MgCu2GeTe4 (I-42m), Pb substituting for Cu, 1 in 10 by AM05 (remark: doubtful: it includes the strain energy of another functional's geometry) → substitution energy 0.67 eV